Crystal	System	Theory	Remark	Result
surface reaction SiC(a) → C(a) + Si(a) on the Mo(321) facet	-	r2SCAN+rVV10//rev-vdW-DF2	the same calculation in rev-vdW-DF2 missed its lab check	activation barrier relative to the adsorbed reactant 0.76 eV
manganese-doped ZrO2 in the polar Pca2_1 phase, Mn on 6.25% of cation sites with compensating V_O on 3.12% of O sites	stress-free, one quasi-random Zr30Mn2O62 cell, uniform polarization reversal through the tetragonal structure	DFT-LDA	not checked against measurements	energy of the polarization-reversed state with respect to the starting state, for a fixed dopant arrangement 16.1 meV per formula unit; spontaneous polarisation along c, taken as half the switched charge 47.5 μC/cm²